Task: estimate the MVS result for Ti4InN2S (space group P-6m2) (+1.2% biaxial strain in the (11-20) plane).
Answer: density of electronic states g(E) within roughly 0.2 eV on either side of the Fermi level 0.523 states/eV per atom

Q: What does DFT (r2SCAN) give for monoclinic Ca2AgGe2 (space group C2/m) (on the lattice of Ca2CuGe2)?
A: The density of electronic states g(E) within roughly 0.2 eV on either side of the Fermi level is 0.290 states/eV per atom.

Task: estimate the DFT (PBEsol) result for tetragonal Ti4N5 (space group I4/m) (+3.6% shear strain between [110] and [001]).
Answer: density of electronic states g(E) within roughly 0.2 eV on either side of the Fermi level 0.222 states/eV per atom, strain energy E_s 6.637 meV per atom and shear stress component 5.870 GPa

Task: estimate the HSEsol result for trigonal Zr3CrAl2C2 (space group P3m1) (on the lattice of Ta3CrAl2C2).
Answer: density of electronic states g(E) within roughly 0.2 eV on either side of the Fermi level 0.304 states/eV per atom

Task: estimate the DFT (r2SCAN) result for Pt5GeP (space group P4/mmm) (on the lattice of Pt5SnP).
Answer: density of electronic states g(E) within roughly 0.2 eV on either side of the Fermi level 0.435 states/eV per atom

Q: What does hybrid DFT (HSE06) give for cubic Ta3Pd (space group Pm-3n)?
A: The density of electronic states g(E) within roughly 0.2 eV on either side of the Fermi level is 0.772 states/eV per atom, the Voigt–Reuss–Hill shear modulus is 99.52 GPa, the modulus of elasticity (Hill average) is 259.7 GPa, the C11 is 437.7 GPa, the C12 is 114.2 GPa and the C44 is 71.12 GPa.

Q: What does mBEEF give for tetragonal LaOs2Zn2C (space group P4/mmm)?
A: The density of electronic states g(E) within roughly 0.2 eV on either side of the Fermi level is 0.538 states/eV per atom.

Task: estimate the DFT (PBEsol) result for hexagonal HfNiGa (space group P-62m) (+3% biaxial strain in the (0001) plane, other dimensions held).
Answer: density of electronic states g(E) within roughly 0.2 eV on either side of the Fermi level 0.363 states/eV per atom, strain energy E_s 28.75 meV per atom and average in-plane stress (σ_xx + σ_yy)/2 (tensile > 0) 9.711 GPa

Q: What does v2-sregTM give for Sc6RuSe2 (space group P-62m) (at 3 GPa)?
A: The density of electronic states g(E) within roughly 0.2 eV on either side of the Fermi level is 0.958 states/eV per atom.

Q: What does DFT-LDA give for CoPt7 (space group Fm-3m) (+1% biaxial strain in the (001) plane) (remark: doubtful)?
A: The density of electronic states g(E) within roughly 0.2 eV on either side of the Fermi level is 1.457 states/eV per atom.

Q: What does DFT (PBEsol) give for tetragonal ordered Ta0.2Nb0.8 (space group I4/m)?
A: The density of electronic states g(E) within roughly 0.2 eV on either side of the Fermi level is 1.436 states/eV per atom.

Q: What does r2SCAN+rVV10 give for MoMnCu6 (space group P-6m2) (on the lattice of MoMnCo6)?
A: The density of electronic states g(E) within roughly 0.2 eV on either side of the Fermi level is 0.566 states/eV per atom, the DOS spin polarization near E_F is -25.98 % and the maximum atom-resolved spin moment is 3.920 μB.

Task: estimate the revTPSS result for rhombohedral Ta7V (space group R-3m).
Answer: density of electronic states g(E) within roughly 0.2 eV on either side of the Fermi level 1.420 states/eV per atom

Task: estimate the r2SCAN-L result for orthorhombic LaGaAsBi (space group C2221) (remark: doubtful).
Answer: density of electronic states g(E) within roughly 0.2 eV on either side of the Fermi level 0.038 states/eV per atom

Q: What does DFT (r2SCAN) give for Zr2Zn3Al3 (space group Pmmm) (+1.5% biaxial strain in the (100) plane)?
A: The density of electronic states g(E) within roughly 0.2 eV on either side of the Fermi level is 0.287 states/eV per atom, the strain energy E_s is 5.076 meV per atom and the average in-plane stress (σ_xx + σ_yy)/2 (tensile > 0) is 3.286 GPa.

Task: estimate the SOGGA result for trigonal HgMnSeTe (space group P3m1) (on the lattice of HgZnSeTe).
Answer: density of electronic states g(E) within roughly 0.2 eV on either side of the Fermi level 0.282 states/eV per atom, DOS spin polarization near E_F -64.54 % and maximum atom-resolved spin moment 4.290 μB